Computed values

compound & system & method & remark & wall energy (negative if stripes are preferred) [meV/Å] & peak polar displacement between the walls as a share of the uniform layer's \\
\hline
charge-neutral 180° domain wall in single-layer PbGeS2 of the SnS type, Ge and S above and Pb and S below & started between two rows, two walls per 6 cells & LDA & not checked against measurements; the wall may be at a saddle, and functionals differ widely & 40.01 & 1.04 \\